transition-state theory on r²SCAN+rVV10 predicts that the reaction O-H* + O-HfBr3* → (O)2HfBr2* + HBr (later ligand exchange; following O-H* + HfBr4 → O-HfBr3* + HBr; the grafted Hf is bonded to one O and one OH of the surface) on amorphous SiO2 with an areal OH density of 4.1 groups/nm² (1.45 nm² surface cell) (remark: this method missed its lab check on barriers; one patch of a glass that a learned potential made; the products lie above the transition state) has a common logarithm of the reaction rate constant over the barrier (s⁻¹) at T = 100 °C of 6.1, a common logarithm of the reaction rate constant over the barrier (s⁻¹) at T = 200 °C of 7.6, a common logarithm of the reaction rate constant over the barrier (s⁻¹) at T = 300 °C of 8.5 and a common logarithm of the reaction rate constant over the barrier (s⁻¹) at T = 400 °C of 9.2.
DD-PBE0 on HSE06 geometries gives arsenic at the nitrogen position in wurtzite AlN (P63mc) (charge +2, spin 1, about Cs symmetry, nucleus: Al with 3 N at 1.83 to 1.85 Å and 1 As at 2.37 Å, 2.37 Å from the atom with the most spin, mean of 2 alike) a ²⁷Al nuclear quadrupole coupling constant (NQCC) of 17.5 MHz and a Voronoi atomic spin population ρ of 0.076 electrons.
r2SCAN meta-GGA predicts that an isolated [001] nanowire with a diameter of 0.47 nm, made of NiSi (Pnma) (8 atoms per unit cell, composition Ni4Si4, T = 300 K, transport along the wire axis) (remark: not checked against measurements; magnetic here, unlike the bulk, perhaps spuriously) has a Sharvin conductance of 2.00 G₀, a ballistic conductance per unit cross-sectional area of 0.907 ×10¹⁵ S/m², a ballistic conductance per unit area relative to bulk of 1.81, a conductivity normalised by its bulk value at the same constant τ of 1.47 and a majority-spin fraction of the ballistic conductance of 50 %.
a collision-limit estimate on PBE0-D3(BJ) gives the gas-phase reaction HfEt3 → HfEt2 + Et (remark: not checked against measurements) an upper-bound log10 k(p→∞) at 200 °C, with k in s⁻¹ of -11.5, an upper-bound log10 k(p→∞) at 300 °C, with k in s⁻¹ of -6.1 and an upper-bound log10 k(p→∞) at 400 °C, with k in s⁻¹ of -2.3.
LAK on r²SCAN geometries gives an In atom (bonded to 7 O at 2.06 to 2.44 Å) in amorphous oxide with a metal composition of In:Ga:Zn = 3:1:1 (defect-free, melt-quenched sample 1) (remark: such values missed their lab check, which had only other elements; a learned potential made the glass) a ¹¹⁵In quadrupolar coupling constant C_Q of -338 MHz.
r²SCAN + transition-state theory with a kT/h prefactor predicts that near-interfacial V_O in an amorphous HfO2/InGaZn4O7 bilayer, both layers amorphous (2.7 Å into the amorphous InGaZn4O7 from interface 1, total charge +1, reaction: H in the O vacancy → the vacancy + H on a nearby anion) (remark: one path at one site in one model; the reactants have a lower arrangement; not checked against measurements) has a log10(k_f/s⁻¹) with zero-point energy correction at 125 °C of -1.4 and a log10(k_f/s⁻¹) with zero-point energy correction at 400 °C of 4.7.
ωB97X-D3(BJ) gives gaseous Ru(allyl)(CO)⁻ (singlet, anion of: (allyl)(carbonyl)ruthenium) (remark: a ground state's spin is unsure) a zero-point vibrational energy of 2.103 eV.
r2SCAN meta-GGA predicts that carbon at the aluminum position next to carbon at the oxygen position in α-Al2O3 (charge -1, C1 symmetry, atom: one of the defect's two C, with 1 C and 2 O as neighbours) has a highest single-atom vibrational wavenumber with all other atoms frozen of 1221 1/cm, a second-highest vibrational wavenumber from the single-atom partial Hessian (all other atoms frozen) of 763 1/cm and a single-atom vibrational frequency in the softest direction with all other atoms frozen of 671 1/cm.
r²SCAN ΔSCF gives carbon at the nitrogen position next to oxygen at the nitrogen position in c-BN (charge 0, atom: C with 4 B at 1.52 to 1.57 Å, part of the defect) (remark: such values missed their lab check) a C 1s binding energy minus that of carbon substituting for nitrogen in charge state -1 of 0.89 eV, an initial-state term of ΔE_B(C 1s) (reference: C on the N site, defect charge -1) of 0.87 eV and a C 1s XPS shift due to final-state effects (referenced to carbon substituting for nitrogen in the -1 charge state) of 0.02 eV.
ωB97X-D3(BJ) gives gaseous SbFBr⁻ (singlet, anion of: bromofluoroantimony) (remark: a ground state's spin is unsure) a Sb–F separation of 1.988 angstrom, a Sb–Br separation of 2.591 angstrom and a Br–Sb–F angle of 95 deg.
B2GP-PLYP-D3(BJ)//ωB97X-D3(BJ) predicts that the gas-phase dissociative ionization e⁻ + PMe2(NHMe) → PMe2 + NHMe⁺ (rearranged) + 2 e⁻ (remark: not checked against measurements) has a thermodynamic threshold energy at 0 K of 9.10 eV.
rev-vdW-DF2 gives Ru(C2H5)Cp(CO)2 adsorbed on Ru(0001) precovered with 3.1 C2H5 per nm² (surface cell area 1.59 nm²) (remark: this method missed its lab check on clean surfaces) an adsorbate binding energy (negative = attractive) of -2.73 eV and a ΔΔE_ads vs. clean surface (positive = weaker binding) of 0.08 eV.